Computed values

optB88-vdW//rev-vdW-DF2 predicts that the reaction Ru(CH3C(CH)CHC(CH2)CH3)(dmpd)* → Ru(dmpd)* + CH3C(CH)CHC(CH2)CH3* on Ru(0001) (dmpd: 2,4-dimethylpentadienyl) (remark: this method puts whole depositions too far uphill) has a reaction energy (each species adsorbed separately) of -0.37 eV.
rev-vdW-DF2 gives the reaction MoOF4* → MoF4* + O* on Mo(110) precovered with 8.0 O per nm² (1.12 nm² cell) (remark: this method puts whole depositions too far uphill; the layer rearranges into a higher form than its reference, and a lower one may exist) a reaction energy (each species adsorbed separately) of -0.68 eV.